DFT results

| Crystal | Symmetry | Case | Method | Result |
|---|---|---|---|---|
| Mo2C | Fd-3m | on the lattice of Ti2C | DFT-PBEsol | density of electronic states g(E) within roughly 0.4 eV on either side of the Fermi level 0.604 states/eV per atom |
| ordered Ge<sub>0.25</sub>Si<sub>0.75</sub>C | No. 160 | at 10 gigapascals | GFN1-xTB (tight binding) | density of electronic states g(E) within roughly 0.2 eV on either side of the Fermi level 0.110 states/eV per atom |
| ordered AlSe<sub>0.5</sub>S<sub>0.5</sub> | No. 187 | -2.4% (0001) biaxial strain | PBE+D3(BJ) | energy difference ΔE with respect to the unstrained lattice 10.91 meV/atom; average in-plane stress (σ<sub>xx</sub> + σ<sub>yy</sub>)/2 (tensile > 0) -3.274 GPa |
| ordered In<sub>0.5</sub>Ga<sub>0.5</sub>P<sub>0.5</sub>As<sub>0.5</sub> | No. 25 | +0.5% (100) biaxial strain | PET-MAD-S 1.6+D3(BJ) (machine-learned potential) | lowest zone-center optical phonon frequency (negative if imaginary) 74.39 cm⁻¹ |